wurtzite GaN, (As<sub>N</sub>–Li<sub>Ga</sub>) defect complex, charge -2, atom: As with 1 Li at 2.26 Å and 3 Ga at 2.26 Å, part of the defect / DFT (r2SCAN) / As Bader charge q (ground state): -0.91 e